| formula | system | theory | remark | result |
|---|---|---|---|---|
| bare tungsten(110) | reaction Hf(OiPr)4 → C12H27HfO4* + H* (by C-H scission; Hf(OiPr)4 = tetraisopropoxohafnium) at a full inhibitor layer of butanethiol (bound by BuSH → C4H9S* + ½ H2; 6.1 per nm²), less one molecule per cell,, 1.48 nm² cell, gas at 10 Pa | transition-state theory on r²SCAN+rVV10 | not checked against measurements; the reference layer relaxed to a lower form; with estimated vibrations | Arrhenius activation energy E_a with the adsorbed state as initial state, T = 250 °C 1.15 eV; log10 of the forward prefactor in s⁻¹ at 250 °C, with the adsorbed state as the initial state 9.6; base-10 logarithm of the unimolecular rate constant from the adsorbed state in s⁻¹ at 250 °C -1.5; lg(k_rev/s⁻¹), T = 250 °C 8.3; log10 of the reaction probability per surface collision at 250 °C -15.2 |
| TiN(100) (clean surface) | reaction [C6H6N]* + TiBr4 → Br* + [C6H6N]TiBr3 at a full inhibitor layer of aniline (bound by aniline → C6H6N* + ½ H2; 4.5 per nm²), 1.78 nm² cell, gas at 10 Pa | transition-state theory on r²SCAN+rVV10 | not checked against measurements; with estimated vibrations | Arrhenius activation energy E_a with the adsorbed state as initial state, T = 400 °C 1.91 eV; log10 of the forward prefactor in s⁻¹ at 400 °C, with the adsorbed state as the initial state 12.0; base-10 logarithm of the unimolecular rate constant from the adsorbed state in s⁻¹ at 400 °C -2.2; log10 of the reaction probability per surface collision at 400 °C -16.6 |